compound & space group & case & theory & remark & surface energy [J m-2] & experiment \\
\hline
zinc-blende GaP(110) surface & - & 13.5 Å thick & GGA-PBEsol & - & 0.89 & surface energy 0.94 J/m² ((110) face, fracture energy, fracture experiments) \\
CuGaO2 & Pna21 & (100) surface, 13.3 Å film & BLYP & doubtful: it includes the strain energy of another functional's geometry & 0.71 & - \\